DFT results

Br6 Fr2 In1 Y1 in Fm3̄m, No. 225 by DFT-HSE06 => computed least direct gap 3.50 eV, computed band gap with spin-orbit coupling 3.47 eV, computed least direct gap with spin-orbit coupling 3.47 eV
Br2 I4 Np1 Tl2 in C2/m, No. 12 by r2SCAN+U => computed least direct gap 1.62 eV, computed band gap with spin-orbit coupling 1.52 eV
Br4 Cl2 Tc1 Tl2 in C2/m, No. 12 by DFT-HSE06 => computed least direct gap 2.52 eV
Cd1 Cl5 K1 Rb2 in Immm, No. 71 by r2SCAN+rVV10 => computed least direct gap 4.22 eV
La1 Mn5 O13 Sr4 in Pm, No. 6 by DFT-HSE06 => computed least direct gap 2.71 eV
AgMg2AlS4 in I-42m by DFT-HSE06 => computed least direct gap 3.74 eV, computed band gap with spin-orbit coupling 3.52 eV
Li6 O6 W1 in R3̄, No. 148 by DFT-r2SCAN => computed least direct gap 3.94 eV, computed band gap with spin-orbit coupling 3.81 eV
Cs1 Cu1 F6 Hg1 in Imma, No. 74 by DFT-HSE06 => computed least direct gap 2.73 eV, computed band gap with spin-orbit coupling 2.64 eV